We ran LDA on Mg2ZnBe3As3H3 (R3) (remark: doubtful: it includes the strain energy of another functional's geometry) and found that its MgBeAsH–ZnBeAsH mixing energy (P3m1 endmembers as reference) is 11.80 meV per atom.